{"compound": "monoclinic Hf3Zr2As2", "space_group": "C2/m, No. 12", "method": "DFT-r2SCAN", "Im ε_inter at ħω = 0.5 eV": 61, "Im ε_inter at ħω = 0.75 eV": 46, "Im ε_inter at ħω = 1 eV": 36, "Im ε_inter at ħω = 1.25 eV": 29, "Im ε_inter at ħω = 1.5 eV": 26, "Im ε_inter at ħω = 2 eV": 20}
{"compound": "monoclinic AuGeTe3", "space_group": "C2/m, No. 12", "method": "r2SCAN+rVV10", "Im ε_inter at ħω = 3 eV": 8.8, "Im ε_inter at ħω = 5 eV": 9.0}
{"compound": "orthorhombic Sc2Ni2Ga", "space_group": "Immm, No. 71", "method": "DFT-r2SCAN", "Im ε_inter at ħω = 0.5 eV": 61, "Im ε_inter at ħω = 0.75 eV": 35, "Im ε_inter at ħω = 1 eV": 23, "Im ε_inter at ħω = 1.25 eV": 20, "Im ε_inter at ħω = 1.5 eV": 20, "Im ε_inter at ħω = 2 eV": 18}
{"compound": "YGa2Al", "space_group": "P4/mmm", "method": "DFT-r2SCAN", "Im ε_inter at ħω = 0.5 eV": 32, "Im ε_inter at ħω = 0.75 eV": 12, "Im ε_inter at ħω = 1 eV": 13, "Im ε_inter at ħω = 1.25 eV": 21, "Im ε_inter at ħω = 1.5 eV": 40, "Im ε_inter at ħω = 2 eV": 40}
{"compound": "Remeika phase La3Co4Sn13", "method": "DFT-r2SCAN", "Im ε_inter at ħω = 3 eV": 23, "Im ε_inter at ħω = 5 eV": 7.1}
{"compound": "orthorhombic Y2Ir2Cu", "space_group": "Immm, No. 71", "method": "DFT-r2SCAN", "Im ε_inter at ħω = 0.5 eV": 51, "Im ε_inter at ħω = 0.75 eV": 47, "Im ε_inter at ħω = 1 eV": 29, "Im ε_inter at ħω = 1.25 eV": 22, "Im ε_inter at ħω = 1.5 eV": 18, "Im ε_inter at ħω = 2 eV": 16}
{"compound": "cubic ScAgZn4", "space_group": "F-43m, No. 216", "method": "DFT-r2SCAN", "Im ε_inter at ħω = 3 eV": 18, "Im ε_inter at ħω = 5 eV": 6.9}
{"compound": "orthorhombic Sc6MgCu5", "space_group": "Cmmm, No. 65", "method": "DFT-r2SCAN", "Im ε_inter at ħω = 3 eV": 8.8, "Im ε_inter at ħω = 5 eV": 8.1}